Calculated properties

Q: What does LDA give for RuIr (P-6m2, #187) (remark: doubtful)?
A: The Fermi-surface average of vF is 5.719 10⁵ m/s.